DFT results

Compound  Symmetry  Case  Theory  Result  expt.
Pb$_2$GeSiO$_8$  I$\bar{4}$, No. 82  lattice fixed to that of Sn$_2$GeSiO$_8$  AM05  calculated band gap E$_g$ 0.48 eV  -
Ag$_2$YTe$_2$F  Cmmm, No. 65  -  GGA-PBE  N(E) within ~0.2 eV of E$_F$ 0.219 states/eV per atom  -
Sc$_3$LuN  Pm$\bar{3}$m, No. 221  -  GGA-PBE  cell volume per atom 19.6 Å³/atom  -
ScGaN2  P4/mmm  -  GGA-PBEsol  bulk elastic modulus 209 GPa  -
CaF2-type nickel disilicide  -  +1% isotropic strain within the (001) plane  GGA-PBEsol  density 4.820 g/cm^3; mean nearest-neighbour distance 2.343 Å; minimum first-shell distance around Si 2.343 Å; longest Si bond length in the first coordination shell 2.343 Å; out-of-plane strain ε$_⊥$ for the (001) orientation -1.441 %  unstrained NiSi2 (cubic, Fm-3m): density = 4.8 g/cm³ (calculated from X-ray lattice constants)
Y$_3$Fe$_3$Co$_{10}$C$_2$  P6/mmm, No. 191  -  GGA-PBE  unit-cell edge length a 5.021 Å; c-axis length 10.57 Å  -
Ba$_2$TiSnO$_6$  Fm$\bar{3}$m, No. 225  -  MACE-MPA-0+D3(BJ) (machine-learned potential)  formation energy from the elements -2.89 eV per atom  -
Pb$_8$SSe$_7$  Amm2, No. 38  -  rev-vdW-DF2  cell volume per atom 29.1 Å³/atom  -